First-principles data

GW (G0W0@r2SCAN) predicts that Pd substituting for Al in YAlO3 (Pnma) (12.5% Pd) has a calculated electronic gap between occupied and empty levels of 2.683 eV.
HSE06 predicts that a neutral missing P atom (VP) in PdSi3P4 (I-42m) (32-atom cell) has a calculated electronic gap between occupied and empty levels of 0.000 eV.
HSE06 gives a neutral missing Ru atom (VRu) in Ru3Te8 (R-3) (33-atom cell) a calculated electronic gap between occupied and empty levels of 0.000 eV.
SG4 predicts that Sn at the Ga position (SnGa) (next to 1 P and 3 Sb) in Ga8P3As2Sb3 (P3m1) (1 in 24) has a calculated electronic gap between occupied and empty levels of 0.000 eV.